Calculations on the reaction Si-O + H2 → Si-H + H-O of one molecule with one Si-O bond in borophosphosilicate glass with a 3:2:14 molar ratio of boron to phosphorus to silicon (model composition Si28B6P4O75) (one 1.62 Å bond screened for low product energy, nearest neighbours 4 O for the attacked Si and 1 B plus 1 Si for the leaving O, whose bond angle is 121°) with PBE0-D3(BJ) on r²SCAN+rVV10 geometries (remark: barely checked against measurements; the glass is a bond-switching model; other bonds change too; probably about 0.2 eV too low, to judge by coupled cluster on molecules) yield a transition-state energy above the molecule's lowest state beside the bond of 2.21 eV.

Calculations on the reaction SiH2* → Si* + H2(g) (elimination from an adsorbed fragment; the group's H leaves with one of its own H atoms) bridging neighbouring atoms of two dimers in one row (Ge and Ge) on otherwise clean Ge(001)-2×1 (2.56 nm² cell) with RPBE//r²SCAN+rVV10 (remark: not checked against measurements) yield an activation energy barrier (Ea) of 1.82 eV and a reverse barrier height with respect to the products in their adsorbed state of 0.91 eV.